Relaxed structures from a DFT study of Sb on Ge's site next to a vacancy of O in GeO2 (P42/mnm)

They can include metastable forms and reference structures, such as a clean host or a free molecule. Learned potentials proposed many of the starting structures, and made any amorphous part.

A periodic cell (Ge47O95Sb, charge +3), relaxed in HSE06:
143
Lattice="0 8.8155 8.5845 8.8155 0 -8.5845 0 8.8155 -8.5845" pbc="T T T"
O 7.464 7.464 -14.218
O 7.964 5.263 -12.856
O 5.263 7.965 -12.856
O 7.963 9.667 -12.877
Ge 6.618 6.618 -12.734
O 7.475 7.476 -11.388
Ge 4.41 8.818 -11.422
O 5.76 10.178 -11.44
O 7.46 11.9 -11.448
O 7.968 5.257 -9.997
Ge 6.61 6.61 -9.967
O 5.256 7.969 -9.997
O 3.552 9.687 -10.007
O 7.97 9.682 -10.009
Ge 6.624 11.023 -10.017
O 5.276 12.407 -10.013
O 7.957 14.153 -10.016
O 7.481 3.025 -8.581
O 5.752 5.753 -8.574
O 3.024 7.482 -8.581
O 7.469 7.47 -8.574
Ge 4.411 8.827 -8.579
O 5.756 10.199 -8.581
O 3.056 11.872 -8.581
O 7.469 11.908 -8.587
O 7.909 0.757 -7.199
Ge 6.584 2.214 -7.159
O 5.25 3.546 -7.157
O 3.545 5.251 -7.157
O 7.972 5.253 -7.159
Ge 2.213 6.585 -7.159
Ge 6.609 6.61 -7.172
O 0.756 7.91 -7.199
O 5.253 7.972 -7.159
O 3.548 9.69 -7.156
O 7.973 9.683 -7.155
Ge 6.633 11.02 -7.154
O 5.302 12.445 -7.16
O 7.997 14.117 -7.173
Ge 2.226 11.043 -7.129
Sb 6.518 15.335 -7.016
O 5.752 5.752 -5.76
O 7.472 7.473 -5.759
O 5.759 1.333 -5.724
O 3.045 3.046 -5.727
O 7.477 3.027 -5.74
Ge 4.395 4.396 -5.731
O 1.333 5.76 -5.724
O 3.027 7.478 -5.74
Ge 0.023 8.839 -5.713
Ge 4.404 8.824 -5.736
O 1.345 10.162 -5.742
O 5.757 10.193 -5.731
O 3.049 11.865 -5.713
O 7.469 11.905 -5.721
Ge 4.349 13.165 -5.689
O 5.702 14.518 -5.549
Ge 6.614 6.615 -4.389
O 3.542 0.862 -4.266
Ge 6.613 2.208 -4.293
O 0.861 3.543 -4.266
O 5.246 3.533 -4.31
O 3.533 5.246 -4.31
O 7.963 5.264 -4.32
Ge 2.207 6.614 -4.293
O 0.851 7.964 -4.292
O 5.263 7.964 -4.32
O 3.548 9.673 -4.304
O 7.959 9.665 -4.289
Ge 2.19 11.006 -4.27
Ge 6.615 11.022 -4.288
O 5.244 12.349 -4.273
O 0.857 12.365 -4.304
O 3.533 14.06 -4.273
O 5.713 5.714 -2.992
O 3.053 3.054 -2.873
Ge 4.373 4.373 -2.89
O 1.361 5.76 -2.855
O 7.444 7.445 -2.91
O 3.084 7.461 -2.863
Ge 4.421 8.821 -2.889
Ge 8.805 8.805 -2.863
O 1.347 10.163 -2.855
O 5.768 10.154 -2.86
O 3.048 11.864 -2.854
Ge 0.004 13.237 -2.889
O 1.338 14.584 -2.86
Ge 0.002 4.41 -2.838
Ge 0.01 8.826 -2.85
O 7.477 11.854 -2.845
Ge 4.393 13.209 -2.846
O 5.752 14.568 -2.804
O 3.038 16.293 -2.845
Ge 6.512 6.513 -1.66
Ge 2.226 2.226 -1.464
O 3.562 9.657 -1.455
O 0.84 12.378 -1.455
O 0.871 3.552 -1.422
O 3.591 5.276 -1.428
Ge 2.206 6.625 -1.433
O 0.866 7.971 -1.425
O 5.337 7.958 -1.431
O 7.919 9.589 -1.382
Ge 2.203 11.019 -1.429
Ge 6.592 11.026 -1.426
O 5.254 12.364 -1.423
O 3.547 14.071 -1.423
Ge 2.21 15.408 -1.426
O 0.772 16.736 -1.382
O 5.872 5.873 -0.092
Ge 0.173 0.173 -0.004
O 1.408 1.409 0.002
Ge 4.334 4.335 -0.012
Ge 0.01 4.412 0.005
O 1.383 5.757 0.004
O 3.091 7.47 -0.003
Ge 0.005 8.822 0.002
Ge 4.377 8.847 -0.029
O 1.356 10.172 -0.002
O 5.734 10.163 -0.003
O 3.051 11.867 -0.002
Ge 0.031 13.193 -0.029
Ge 4.401 13.217 0.001
O 1.346 14.551 -0.003
O 0.873 3.549 1.428
O 3.629 5.302 1.425
Ge 2.204 6.634 1.431
O 0.867 7.974 1.43
O 5.3 7.998 1.412
O 3.56 9.657 1.434
Ge 2.202 11.019 1.428
O 0.841 12.377 1.434
Ge 0.007 4.404 2.848
O 1.377 5.758 2.853
O 3.088 7.47 2.864
Ge 0.005 8.821 2.859
Ge 4.379 8.862 2.902
O 1.347 10.163 2.859
Ge 0.045 13.196 2.902
Ge 2.205 6.616 4.296
O 0.848 7.96 4.296
Ge 2.187 11.003 4.284
O 1.338 10.154 5.744

A periodic cell (Ge47O95Sb, charge +1), relaxed in HSE06:
143
Lattice="0 8.8155 8.5845 8.8155 0 -8.5845 0 8.8155 -8.5845" pbc="T T T"
O 7.502 7.47 -14.329
Ge 8.701 8.931 -14.195
O 7.963 5.266 -12.883
Ge 6.621 6.616 -12.869
O 5.285 7.972 -12.88
O 7.92 9.711 -12.795
O 7.468 7.469 -11.437
Ge 4.413 8.813 -11.446
Ge 8.812 8.82 -11.397
O 5.74 10.18 -11.43
O 7.451 11.892 -11.43
O 7.962 5.259 -10.018
Ge 6.614 6.605 -10.012
O 5.255 7.956 -10.007
O 3.548 9.664 -10.017
O 7.955 9.676 -9.994
Ge 6.598 11.033 -10.009
O 5.251 12.381 -10.021
O 7.967 14.084 -10.017
O 7.478 3.047 -8.579
O 5.762 5.743 -8.585
O 3.021 7.479 -8.571
O 7.46 7.464 -8.581
Ge 4.421 8.835 -8.586
Ge 8.811 8.82 -8.568
O 5.757 10.174 -8.578
O 7.458 11.875 -8.578
Ge 8.797 13.211 -8.586
Sb 0.203 8.613 -8.411
O 3.606 5.21 -7.166
O 7.962 5.258 -7.155
Ge 2.349 6.467 -7.169
Ge 6.617 6.605 -7.156
O 5.244 7.951 -7.158
O 3.56 9.687 -7.159
Ge 2.232 11.066 -7.155
O 7.944 14.072 -7.159
Ge 6.566 15.399 -7.155
O 7.911 0.906 -7.062
Ge 6.592 2.224 -7.135
O 5.273 3.544 -7.149
O 7.961 9.671 -7.146
Ge 6.611 11.021 -7.145
O 5.263 12.368 -7.142
O 1.315 5.822 -5.777
O 2.994 7.501 -5.777
O 5.734 1.372 -5.696
O 3.067 3.057 -5.726
O 7.445 3.082 -5.696
Ge 4.427 4.389 -5.705
Ge 8.813 4.411 -5.719
O 5.759 5.749 -5.726
O 7.46 7.466 -5.728
Ge 4.414 8.832 -5.732
O 1.346 10.13 -5.745
O 5.765 10.161 -5.718
O 3.054 11.866 -5.712
O 7.471 11.867 -5.718
Ge 4.413 13.219 -5.72
Ge 8.799 13.218 -5.732
O 5.766 14.578 -5.712
Ge 6.574 2.242 -4.269
O 0.868 3.58 -4.308
O 5.246 3.57 -4.274
O 3.535 5.282 -4.319
O 7.971 5.27 -4.287
Ge 2.178 6.639 -4.308
Ge 6.615 6.616 -4.3
O 5.237 7.948 -4.308
O 0.82 7.996 -4.298
O 3.551 9.669 -4.299
O 7.968 9.664 -4.296
Ge 2.2 11.011 -4.285
Ge 6.621 11.01 -4.283
O 0.844 12.346 -4.296
O 5.275 12.357 -4.294
O 3.568 14.063 -4.297
O 3.062 3.072 -2.878
Ge 0.003 4.41 -2.866
Ge 4.383 4.433 -2.859
O 1.335 5.781 -2.88
O 5.744 5.755 -2.878
O 3.035 7.481 -2.88
O 7.45 7.465 -2.865
Ge 4.406 8.813 -2.866
O 5.786 10.138 -2.855
O 1.347 10.163 -2.853
O 7.494 11.846 -2.855
O 3.06 11.868 -2.862
Ge 0.004 13.219 -2.862
Ge 4.426 13.206 -2.872
O 1.384 14.532 -2.88
O 5.763 14.572 -2.862
O 3.099 16.248 -2.88
Ge 2.228 2.238 -1.452
Ge 6.578 6.588 -1.452
Ge 2.249 15.383 -1.469
O 0.92 16.712 -1.547
O 0.869 3.572 -1.438
O 3.54 5.276 -1.44
Ge 2.2 6.616 -1.436
O 5.244 7.948 -1.438
O 0.852 7.965 -1.414
O 8.02 9.611 -1.383
O 3.558 9.67 -1.434
Ge 2.211 11.018 -1.427
Ge 6.666 10.966 -1.418
O 5.29 12.342 -1.45
O 0.861 12.377 -1.422
O 3.575 14.056 -1.421
O 1.405 1.424 -0.006
O 3.081 3.089 -0.007
Ge 0.003 4.408 -0.002
Ge 4.405 4.411 0
O 5.727 5.736 -0.007
O 1.351 5.759 -0.003
O 7.392 7.411 -0.006
O 3.057 7.466 -0.003
Ge 4.408 8.813 -0.002
O 1.352 10.172 0.003
O 5.77 10.154 0.006
O 3.073 11.87 -0.001
Ge 4.464 13.168 -0.029
O 1.337 14.611 0.014
O 0.857 3.556 1.438
O 3.557 5.26 1.44
Ge 2.207 6.609 1.427
O 0.855 7.962 1.432
O 5.26 7.96 1.438
O 3.559 9.669 1.43
Ge 2.211 11.015 1.429
O 0.866 12.388 1.427
O 1.354 5.753 2.858
O 3.063 7.462 2.858
Ge 0.007 8.809 2.861
Ge 4.405 8.819 2.866
O 1.351 10.172 2.856
Ge 2.211 6.605 4.278
O 0.859 7.957 4.285
O 3.546 9.661 4.298
Ge 2.2 11.017 4.284
Ge 0 8.816 5.712
O 1.351 10.182 5.72

A periodic cell (Ge47O95Sb, charge +3), relaxed in DD-r2SCAN (24.9% exact exchange):
143
Lattice="0 8.7384 8.5328 8.7384 0 -8.5328 0 8.7384 -8.5328" pbc="T T T"
O 7.4 7.4 -14.134
O 7.891 5.219 -12.779
O 5.219 7.891 -12.779
O 7.89 9.584 -12.798
Ge 6.559 6.559 -12.658
Ge 4.371 8.74 -11.353
O 5.706 10.085 -11.371
O 7.397 11.799 -11.379
O 7.411 7.412 -11.32
Ge 6.564 10.926 -9.957
O 5.232 12.295 -9.954
O 7.885 14.032 -9.952
O 7.895 5.213 -9.937
Ge 6.551 6.552 -9.907
O 5.213 7.895 -9.937
O 3.518 9.604 -9.946
O 7.897 9.6 -9.949
O 7.419 3 -8.53
O 5.698 5.699 -8.522
O 2.999 7.419 -8.53
O 7.407 7.407 -8.522
Ge 4.372 8.748 -8.528
O 5.702 10.106 -8.529
O 3.034 11.773 -8.529
O 7.405 11.805 -8.536
O 7.836 0.75 -7.157
O 0.749 7.836 -7.157
Ge 6.527 2.193 -7.116
O 5.207 3.511 -7.114
O 3.511 5.207 -7.114
O 7.898 5.21 -7.116
Ge 2.193 6.528 -7.116
Ge 6.551 6.552 -7.128
O 5.209 7.898 -7.116
O 3.515 9.606 -7.113
O 7.9 9.601 -7.112
Ge 2.208 10.947 -7.088
Ge 6.573 10.924 -7.111
O 5.258 12.333 -7.116
O 7.927 13.992 -7.131
Sb 6.46 15.199 -6.976
O 5.706 1.318 -5.69
O 3.02 3.021 -5.691
O 7.415 3.002 -5.706
Ge 4.356 4.357 -5.698
O 1.318 5.707 -5.69
O 5.698 5.698 -5.725
O 3.002 7.415 -5.706
O 7.409 7.409 -5.724
Ge 4.365 8.746 -5.702
Ge 0.019 8.758 -5.677
O 1.329 10.068 -5.709
O 5.703 10.1 -5.697
O 3.024 11.763 -5.679
O 7.406 11.803 -5.686
Ge 4.312 13.051 -5.653
O 5.65 14.389 -5.516
Ge 6.556 6.556 -4.362
Ge 6.555 2.188 -4.267
O 5.202 3.499 -4.285
O 3.499 5.203 -4.285
O 7.89 5.22 -4.294
Ge 2.187 6.556 -4.267
O 0.845 7.89 -4.266
O 5.219 7.891 -4.294
O 3.514 9.59 -4.278
O 7.886 9.582 -4.264
Ge 6.556 10.924 -4.262
O 0.851 12.253 -4.278
O 3.508 0.856 -4.239
O 0.855 3.509 -4.239
Ge 2.169 10.908 -4.246
O 5.201 12.238 -4.246
O 3.499 13.94 -4.246
O 5.66 5.661 -2.973
O 3.028 3.028 -2.855
Ge 4.334 4.334 -2.875
O 7.381 7.381 -2.893
Ge 4.381 8.743 -2.872
Ge 0.004 13.12 -2.872
Ge 0.001 4.371 -2.821
O 1.346 5.706 -2.838
O 3.06 7.397 -2.846
Ge 0.009 8.747 -2.832
Ge 8.725 8.726 -2.847
O 1.332 10.071 -2.839
O 5.714 10.061 -2.843
O 3.023 11.762 -2.838
O 7.414 11.752 -2.828
Ge 4.354 13.093 -2.828
O 5.698 14.437 -2.788
O 1.322 14.453 -2.843
O 3.013 16.153 -2.828
Ge 6.453 6.454 -1.649
Ge 2.207 2.208 -1.452
O 0.865 3.519 -1.413
O 3.556 5.232 -1.421
Ge 2.187 6.565 -1.424
O 0.861 7.897 -1.416
O 5.293 7.885 -1.419
O 7.846 9.505 -1.373
O 3.527 9.574 -1.447
Ge 2.183 10.922 -1.422
Ge 6.535 10.929 -1.417
O 0.835 12.266 -1.447
O 5.211 12.252 -1.415
O 3.513 13.95 -1.415
Ge 2.19 15.273 -1.417
O 0.766 16.585 -1.373
O 5.81 5.81 -0.091
Ge 0.168 0.169 -0.005
O 1.394 1.394 0.002
Ge 4.304 4.305 -0.012
Ge 0.009 4.372 0.005
O 1.367 5.703 0.004
O 3.066 7.406 -0.003
Ge 0.005 8.744 0.002
Ge 4.336 8.772 -0.029
O 1.341 10.08 -0.003
O 5.68 10.072 -0.002
O 3.026 11.765 -0.003
Ge 0.033 13.075 -0.029
Ge 4.362 13.101 0.001
O 1.334 14.419 -0.002
O 0.867 3.516 1.42
O 3.594 5.258 1.417
Ge 2.185 6.573 1.422
O 0.862 7.9 1.421
O 5.254 7.927 1.402
O 3.524 9.576 1.426
Ge 2.182 10.921 1.42
O 0.837 12.263 1.426
Ge 0.007 4.365 2.831
O 1.361 5.703 2.836
O 3.064 7.406 2.846
Ge 0.004 8.743 2.841
O 1.332 10.071 2.843
Ge 4.339 8.784 2.885
Ge 0.046 13.078 2.885
Ge 2.185 6.557 4.271
O 0.843 7.886 4.269
Ge 2.166 10.905 4.26
O 1.322 10.06 5.712

A periodic cell (Ge47O95Sb, charge +1), relaxed in DD-r2SCAN (24.9% exact exchange):
143
Lattice="0 8.7384 8.5328 8.7384 0 -8.5328 0 8.7384 -8.5328" pbc="T T T"
O 7.435 7.408 -14.242
Ge 8.629 8.847 -14.113
O 7.889 5.223 -12.805
Ge 6.56 6.559 -12.792
O 5.239 7.901 -12.802
O 7.849 9.627 -12.722
O 7.403 7.407 -11.369
Ge 4.372 8.737 -11.378
O 5.686 10.089 -11.362
O 7.387 11.79 -11.362
Ge 8.732 8.744 -11.33
O 7.887 5.216 -9.957
Ge 6.554 6.549 -9.951
O 3.511 9.584 -9.956
O 5.206 12.27 -9.96
O 7.893 13.965 -9.956
O 5.21 7.885 -9.947
O 7.881 9.596 -9.934
Ge 6.539 10.937 -9.948
O 7.412 3.024 -8.526
O 5.707 5.692 -8.533
O 3 7.414 -8.521
O 7.395 7.403 -8.529
Ge 8.732 8.744 -8.516
Ge 4.38 8.757 -8.534
O 5.702 10.083 -8.527
O 7.394 11.775 -8.527
Ge 8.719 13.097 -8.534
Sb 0.201 8.537 -8.353
Ge 6.532 2.206 -7.094
O 5.226 3.512 -7.106
O 3.568 5.17 -7.122
O 7.888 5.216 -7.111
Ge 2.318 6.42 -7.126
Ge 6.556 6.549 -7.112
O 5.199 7.88 -7.114
O 3.523 9.605 -7.116
O 7.886 9.59 -7.103
Ge 6.551 10.925 -7.102
Ge 2.211 10.97 -7.111
O 5.217 12.259 -7.1
O 7.871 13.954 -7.116
Ge 6.506 15.265 -7.111
O 7.839 0.899 -7.021
O 5.681 1.357 -5.663
O 3.04 3.034 -5.692
O 7.381 3.057 -5.663
Ge 4.385 4.353 -5.672
Ge 8.733 4.374 -5.684
O 5.704 5.698 -5.692
O 1.299 5.769 -5.741
O 2.969 7.439 -5.741
O 7.395 7.405 -5.693
Ge 4.372 8.755 -5.697
O 1.33 10.041 -5.709
O 5.709 10.071 -5.684
O 3.028 11.767 -5.677
O 7.406 11.768 -5.684
Ge 4.371 13.105 -5.685
Ge 8.721 13.104 -5.697
O 5.71 14.448 -5.677
O 0.861 3.547 -4.282
O 3.498 5.24 -4.293
O 7.896 5.227 -4.261
Ge 2.157 6.581 -4.28
Ge 6.555 6.56 -4.274
O 0.816 7.922 -4.271
O 5.191 7.877 -4.282
O 3.515 9.588 -4.272
O 7.893 9.583 -4.269
Ge 2.179 10.916 -4.259
Ge 6.561 10.915 -4.258
O 0.837 12.238 -4.27
O 5.229 12.247 -4.268
O 3.532 13.944 -4.27
Ge 6.517 2.221 -4.244
O 5.201 3.537 -4.25
O 3.035 3.048 -2.861
O 1.319 5.728 -2.861
O 5.69 5.703 -2.861
O 3.01 7.419 -2.861
Ge 8.735 8.742 -2.852
Ge 4.385 13.091 -2.854
O 1.365 14.405 -2.862
O 3.071 16.111 -2.862
Ge 0.001 4.372 -2.848
Ge 4.344 4.394 -2.842
O 7.386 7.404 -2.847
Ge 4.366 8.737 -2.848
O 5.729 10.049 -2.838
O 1.331 10.073 -2.836
O 7.428 11.747 -2.838
O 3.034 11.768 -2.844
Ge 0.001 13.105 -2.845
O 5.708 14.442 -2.844
Ge 2.228 15.248 -1.46
O 0.91 16.566 -1.531
Ge 2.205 2.219 -1.443
O 0.861 3.539 -1.429
O 3.505 5.232 -1.431
Ge 6.519 6.533 -1.443
Ge 2.178 6.56 -1.426
O 0.844 7.894 -1.406
O 5.199 7.877 -1.429
O 7.944 9.533 -1.373
O 3.521 9.589 -1.425
Ge 2.189 10.923 -1.418
Ge 6.604 10.872 -1.41
O 5.244 12.232 -1.439
O 0.853 12.267 -1.414
O 3.54 13.936 -1.413
O 1.385 1.41 -0.005
O 3.053 3.064 -0.007
Ge 0.001 4.371 -0.001
Ge 4.364 4.374 0
O 1.334 5.707 -0.002
O 5.674 5.685 -0.007
O 3.031 7.404 -0.002
O 7.328 7.353 -0.005
Ge 4.367 8.737 -0.001
O 1.335 10.081 0.003
O 5.714 10.064 0.006
O 3.046 11.77 -0.001
Ge 4.421 13.056 -0.026
O 1.324 14.477 0.012
O 0.85 3.524 1.429
O 3.52 5.217 1.431
Ge 2.185 6.553 1.419
O 0.848 7.89 1.425
O 5.214 7.888 1.429
O 3.522 9.588 1.421
Ge 2.189 10.92 1.42
O 0.858 12.277 1.419
O 1.337 5.701 2.842
O 3.037 7.4 2.842
Ge 0.004 8.734 2.845
Ge 4.364 8.743 2.849
O 1.333 10.081 2.84
Ge 2.189 6.549 4.253
O 0.852 7.886 4.261
O 3.511 9.58 4.272
Ge 2.178 10.922 4.259
O 1.334 10.091 5.686

A periodic cell (Ge47O95Sb, charge +3), relaxed in r2SCAN:
143
Lattice="0 8.8232 8.6103 8.8232 0 -8.6103 0 8.8232 -8.6103" pbc="T T T"
O 7.474 7.475 -14.254
O 7.969 5.267 -12.893
O 5.266 7.97 -12.893
O 7.969 9.678 -12.913
Ge 6.621 6.622 -12.774
Ge 4.413 8.825 -11.455
O 5.762 10.185 -11.473
O 7.466 11.912 -11.481
O 7.481 7.482 -11.423
O 7.972 5.262 -10.026
Ge 6.615 6.616 -9.997
O 5.261 7.973 -10.026
O 3.553 9.695 -10.036
O 7.975 9.691 -10.038
Ge 6.628 11.031 -10.046
O 5.281 12.415 -10.043
O 7.963 14.166 -10.043
O 7.488 3.028 -8.606
O 5.755 5.756 -8.599
O 3.027 7.489 -8.606
O 7.476 7.477 -8.599
Ge 4.414 8.833 -8.604
O 1.405 10.229 -8.607
O 5.759 10.205 -8.606
O 3.06 11.884 -8.606
O 7.476 11.917 -8.613
O 7.91 0.756 -7.22
Ge 6.589 2.216 -7.18
O 5.255 3.548 -7.178
O 3.547 5.256 -7.178
O 7.976 5.259 -7.18
Ge 2.215 6.59 -7.18
Ge 6.614 6.615 -7.192
O 0.755 7.911 -7.22
O 5.258 7.977 -7.18
O 3.55 9.698 -7.177
O 7.977 9.692 -7.176
Ge 6.637 11.029 -7.175
Ge 2.228 11.052 -7.152
O 5.307 12.452 -7.18
O 8.006 14.122 -7.195
Sb 6.534 15.358 -7.047
O 7.485 3.03 -5.757
O 5.754 5.755 -5.776
O 3.028 7.486 -5.757
O 7.478 7.479 -5.776
Ge 4.407 8.831 -5.753
O 1.345 10.169 -5.76
O 5.762 1.333 -5.74
O 3.048 3.049 -5.743
Ge 4.398 4.399 -5.748
O 1.332 5.763 -5.74
Ge 0.022 8.846 -5.727
O 5.76 10.2 -5.747
O 3.053 11.877 -5.73
O 7.477 11.915 -5.737
Ge 4.356 13.18 -5.707
O 5.71 14.534 -5.573
Ge 6.618 6.619 -4.401
O 3.543 0.864 -4.277
Ge 6.618 2.21 -4.305
O 0.863 3.544 -4.277
O 5.251 3.535 -4.323
O 3.534 5.252 -4.323
O 7.968 5.268 -4.333
Ge 2.209 6.619 -4.305
O 0.854 7.97 -4.303
O 5.267 7.969 -4.333
O 3.549 9.682 -4.316
O 7.963 9.674 -4.302
Ge 2.192 11.016 -4.284
Ge 6.62 11.031 -4.3
O 0.858 12.374 -4.316
O 5.251 12.36 -4.285
O 3.536 14.075 -4.285
Ge 2.206 15.444 -4.3
O 5.717 5.718 -2.997
O 3.055 3.056 -2.88
Ge 4.376 4.377 -2.898
O 1.36 5.764 -2.863
O 3.088 7.468 -2.871
O 7.451 7.452 -2.92
Ge 0.008 8.833 -2.857
Ge 4.424 8.828 -2.898
Ge 8.81 8.811 -2.872
O 1.347 10.171 -2.864
O 5.77 10.162 -2.869
O 3.051 11.876 -2.862
O 7.484 11.864 -2.853
Ge 0.004 13.248 -2.898
Ge 4.396 13.221 -2.855
O 1.337 14.594 -2.869
O 3.04 16.309 -2.852
Ge 0.001 4.414 -2.845
O 5.755 14.579 -2.813
Ge 6.519 6.52 -1.66
Ge 2.226 2.227 -1.465
O 3.563 9.666 -1.46
O 0.842 12.387 -1.46
O 0.871 3.554 -1.425
O 3.591 5.282 -1.433
Ge 2.207 6.629 -1.436
O 0.867 7.976 -1.428
O 5.341 7.964 -1.432
O 7.921 9.596 -1.386
Ge 2.204 11.028 -1.434
Ge 6.596 11.036 -1.429
O 5.259 12.373 -1.428
O 3.549 14.084 -1.428
Ge 2.211 15.421 -1.429
O 0.772 16.745 -1.386
O 5.863 5.865 -0.093
Ge 0.166 0.167 -0.004
Ge 4.342 4.343 -0.011
Ge 0.009 4.415 0.006
O 1.381 5.76 0.004
O 3.093 7.477 -0.003
Ge 0.004 8.828 0.003
Ge 4.377 8.857 -0.029
O 1.355 10.179 -0.002
O 5.734 10.173 -0.002
O 3.054 11.878 -0.002
Ge 0.033 13.201 -0.029
Ge 4.404 13.228 0.002
O 1.349 14.559 -0.002
O 0.874 3.551 1.433
O 3.628 5.308 1.43
Ge 2.205 6.637 1.436
O 0.868 7.978 1.434
O 5.298 8.008 1.416
O 3.559 9.668 1.44
Ge 2.203 11.027 1.434
O 0.844 12.384 1.44
Ge 0.007 4.408 2.857
O 1.375 5.761 2.863
O 3.091 7.477 2.873
Ge 0.003 8.828 2.867
Ge 4.38 8.87 2.913
O 1.346 10.17 2.869
Ge 0.046 13.205 2.913
O 0.849 7.964 4.308
Ge 2.187 11.012 4.299
O 1.336 10.16 5.764

A periodic cell (Ge47O95Sb, charge +1), relaxed in r2SCAN:
143
Lattice="0 8.8232 8.6103 8.8232 0 -8.6103 0 8.8232 -8.6103" pbc="T T T"
O 7.505 7.476 -14.372
Ge 8.713 8.933 -14.242
Ge 6.624 6.623 -12.907
O 5.289 7.979 -12.919
O 7.927 9.719 -12.839
O 7.473 7.478 -11.471
Ge 4.414 8.821 -11.481
O 5.743 10.188 -11.466
O 7.458 11.903 -11.466
Ge 8.817 8.829 -11.432
O 5.255 12.391 -10.051
O 7.965 5.265 -10.048
Ge 6.617 6.612 -10.041
O 5.258 7.962 -10.037
O 3.546 9.675 -10.047
O 7.959 9.687 -10.024
Ge 6.602 11.044 -10.039
O 7.971 14.1 -10.047
O 7.483 3.052 -8.604
O 5.763 5.749 -8.611
O 3.024 7.489 -8.597
O 7.465 7.473 -8.607
Ge 4.423 8.844 -8.611
Ge 8.817 8.829 -8.594
O 5.759 10.182 -8.605
O 7.464 11.887 -8.605
Ge 8.802 13.223 -8.611
Sb 0.201 8.622 -8.432
Ge 6.594 2.228 -7.157
O 5.275 3.548 -7.171
O 3.604 5.218 -7.187
O 7.966 5.265 -7.176
Ge 2.344 6.478 -7.19
Ge 6.62 6.612 -7.177
O 5.248 7.958 -7.179
O 3.56 9.699 -7.18
O 7.964 9.682 -7.168
Ge 6.615 11.031 -7.166
Ge 2.234 11.078 -7.175
O 5.267 12.379 -7.164
O 7.947 14.086 -7.18
Ge 6.568 15.412 -7.175
O 7.914 0.909 -7.086
O 1.311 5.827 -5.793
O 2.996 7.512 -5.793
O 1.347 10.141 -5.762
O 5.736 1.373 -5.714
O 3.068 3.062 -5.743
O 7.45 3.087 -5.714
Ge 4.428 4.395 -5.722
Ge 8.818 4.416 -5.736
O 5.761 5.754 -5.743
O 7.465 7.475 -5.745
Ge 4.416 8.841 -5.749
O 5.767 10.17 -5.736
O 3.056 11.88 -5.728
O 7.476 11.88 -5.736
Ge 4.414 13.232 -5.737
Ge 8.805 13.23 -5.749
O 5.766 14.59 -5.728
Ge 6.58 2.243 -4.283
O 0.869 3.583 -4.321
O 5.25 3.573 -4.288
O 3.534 5.289 -4.332
O 7.975 5.277 -4.299
Ge 2.178 6.645 -4.319
Ge 6.619 6.623 -4.313
O 0.823 8 -4.307
O 5.24 7.954 -4.321
O 3.551 9.68 -4.311
O 7.971 9.675 -4.309
Ge 2.2 11.022 -4.297
Ge 6.625 11.021 -4.296
O 0.844 12.357 -4.309
O 5.279 12.367 -4.306
O 3.568 14.078 -4.31
O 7.966 14.095 -4.311
O 3.063 3.076 -2.887
Ge 0.001 4.415 -2.874
Ge 4.386 4.437 -2.868
O 1.333 5.785 -2.887
O 5.747 5.76 -2.887
O 3.038 7.49 -2.887
O 7.455 7.474 -2.873
Ge 4.408 8.822 -2.874
Ge 8.82 8.826 -2.88
O 5.787 10.147 -2.864
O 1.345 10.173 -2.861
O 3.062 11.881 -2.87
O 7.499 11.859 -2.864
Ge 0.001 13.232 -2.87
Ge 4.428 13.218 -2.88
O 1.382 14.545 -2.889
O 5.765 14.584 -2.87
O 3.101 16.264 -2.889
O 0.919 16.727 -1.55
Ge 2.227 2.241 -1.456
Ge 6.582 6.595 -1.456
O 5.293 12.353 -1.453
Ge 2.249 15.397 -1.474
O 0.868 3.574 -1.441
O 3.541 5.282 -1.444
Ge 2.2 6.623 -1.439
O 0.851 7.972 -1.418
O 5.248 7.954 -1.441
O 8.023 9.623 -1.388
O 3.557 9.681 -1.437
Ge 2.211 11.029 -1.431
Ge 6.668 10.978 -1.422
O 0.861 12.388 -1.427
O 3.575 14.071 -1.425
O 1.402 1.426 -0.004
O 3.082 3.093 -0.007
Ge 0.001 4.413 -0.001
Ge 4.407 4.416 0
O 5.729 5.741 -0.007
O 1.349 5.764 -0.002
O 7.396 7.421 -0.004
O 3.059 7.474 -0.002
Ge 4.41 8.822 -0.001
O 1.35 10.181 0.004
O 5.771 10.163 0.006
O 3.074 11.883 0
Ge 4.464 13.182 -0.028
O 1.334 14.622 0.013
O 0.857 3.56 1.442
O 3.556 5.267 1.444
Ge 2.207 6.616 1.431
O 0.855 7.968 1.437
O 5.263 7.966 1.442
O 3.558 9.68 1.434
Ge 2.21 11.026 1.433
O 0.865 12.398 1.431
O 1.352 5.758 2.867
O 3.065 7.471 2.867
Ge 0.005 8.818 2.87
Ge 4.407 8.828 2.875
O 1.348 10.181 2.865
Ge 2.211 6.612 4.291
O 0.859 7.964 4.299
O 3.546 9.671 4.311
Ge 2.2 11.027 4.297
O 1.349 10.191 5.738
